Computed values

Calculations on the (001) facet of alpha-VO(SO4) with r²SCAN+U+rVV10 yield an E_surf of 0.31 J/m2.
Calculations on BaPd3O4 (space group Pm-3n, cubic) with r²SCAN yield an E_f of -1.16 eV/atom.
Calculations on CrSn4O11 (space group P-1, triclinic) with r²SCAN+rVV10 yield a bulk modulus B0 of 71 GPa.
Calculations on Zn3Al2Ge3As8 (space group I-43m, cubic) with r²SCAN+rVV10 yield an E_f of -0.27 eV/atom.
Calculations on ordered Ga0.5Al0.5Sb (space group P-4m2, tetragonal) with r²SCAN yield a clamped-ion permittivity ε∞ computed with the r2SCAN functional of 12.25.
With HSE06 (on a learned potential's structures, which DFT didn't relax again where its forces were small, with any size correction from that potential's own relaxations, and in HSE06's lattice), we obtain for Ca9Y2O12 (space group C2/m, monoclinic) (ion: Cu, by: interstitial, directions: 1) a lowest barrier to long-range interstitial Cu migration with the HSE06 hybrid functional of 4.48 eV.
Calculations on the (112) facet of Ta2NbRe2 (space group I4/mmm, tetragonal) with r²SCAN yield a work function of 4.27 eV.
Calculations on Mo2RePt3 (space group Pmma, orthorhombic) with PBEsol yield a mean atomic volume of 14.8 Å³/atom.